DFT results

PBE+D3(BJ) gives rhombohedral LaLuAl2O6 [No. 146] (remark: doubtful) a harmonic mean of the directional hole effective masses of 1.700 m0.
r2SCAN meta-GGA predicts that monoclinic ordered Sn0.25Ge0.5Si0.25O2 [No. 5] has a harmonic mean of the directional hole effective masses of 3.094 m0.
DFT-LDA gives Ge3Sb2Se2STe3 [Cm] (remark: doubtful) a harmonic mean of the directional hole effective masses of 0.349 m0.
GGA-PBEsol gives rhombohedral ScInGa2O6 [No. 146] (remark: doubtful) a harmonic mean of the directional hole effective masses of 1.909 m0.
r2SCAN+rVV10 predicts that tetragonal SrPbMgMoO6 [No. 82] has a harmonic mean of the directional hole effective masses of 1.285 m0 and a largest normal-mode wavenumber at the simulation cell's Brillouin-zone center of 815.3 cm^-1.
DFT-LDA gives AlInGa4N6 [Cm] a harmonic mean of the directional hole effective masses of 0.444 m0.
WC predicts that Cd2AlCr3S8 [R-3m] (remark: doubtful) has a harmonic mean of the directional hole effective masses of 2.054 m0.
WC predicts that monoclinic ScInGe2O7 [No. 5] has a harmonic mean of the directional hole effective masses of 1.342 m0.
r2SCAN+D3(BJ) gives Na3BSe2S [Cc] a harmonic mean of the directional hole effective masses of 1.731 m0 and an energy of mixing ΔE_mix (reference states: Na3BS3 and Na3BSe3, both in space group C2/c) of 2.345 meV per atom.
GGA-PBEsol predicts that rock-salt BaS [No. 225] has a harmonic mean of the directional hole effective masses of 0.548 m0.
GGA-PBEsol gives rhombohedral YLuSe2F2 [No. 166] a harmonic mean of the directional hole effective masses of 0.407 m0.
optB88-vdW predicts that monoclinic As2PN5 [No. 8] has a harmonic mean of the directional hole effective masses of 1.510 m0.
DFT-LDA gives monoclinic Zn3SSeTe [No. 8] (remark: doubtful) a harmonic mean of the directional hole effective masses of 0.202 m0.
GGA-PBE gives tetragonal GeZrO4 [No. 125] (remark: doubtful) a harmonic mean of the directional hole effective masses of 2.202 m0.
r2SCAN+D3(BJ) predicts that monoclinic Bi3SbSe3Te3 [No. 8] has a harmonic mean of the directional hole effective masses of 0.143 m0.
r2SCAN meta-GGA gives Cs2CdHgF6 [Fm-3m] (remark: doubtful) a harmonic mean of the directional hole effective masses of 0.967 m0.